Simulation summary

1. orthorhombic BaB$_{2}$O$_{4}$ (#41), (010)-oriented surface: DD-RSH-CAM, as a correction to r²SCAN+rVV10 E$_{vac}$ − E$_{VBM}$ (DD-RSH-CAM) 8.61 eV, EA (DD-RSH-CAM) -0.41 eV
2. trigonal La$_{2}$O$_{2}$(CN$_{2}$) (#164), (10$\bar{1}$1)-oriented surface: DD-RSH-CAM, as a correction to r²SCAN+rVV10 E$_{vac}$ − E$_{VBM}$ (DD-RSH-CAM) 6.60 eV, EA (DD-RSH-CAM) 0.51 eV
3. hexagonal Na$_{2}$Te (#194), (11$\bar{2}$2)-oriented surface, against: water: DD-RSH-CAM, as a correction to r²SCAN+rVV10 E$_{vac}$ − E$_{VBM}$ (DD-RSH-CAM) 5.67 eV, EA (DD-RSH-CAM) 2.17 eV
4. Cs2LiSiSe (P-42m), (001) surface: DD-RSH-CAM, as a correction to r²SCAN+rVV10 E$_{vac}$ − E$_{VBM}$ (DD-RSH-CAM) 1.97 eV, EA (DD-RSH-CAM) -0.67 eV
5. Cs2NaLi4SbTe2 (I4/mmm), (001) surface: DD-RSH-CAM, as a correction to r²SCAN+rVV10 E$_{vac}$ − E$_{VBM}$ (DD-RSH-CAM) 1.72 eV, EA (DD-RSH-CAM) -0.68 eV
6. AlV(P2O7)2 (P-1), (-111) surface: DD-RSH-CAM, as a correction to r²SCAN+rVV10 (remark: about 0.3 eV less on a face of like energy) E$_{vac}$ − E$_{VBM}$ (DD-RSH-CAM) 12.58 eV, EA (DD-RSH-CAM) 8.43 eV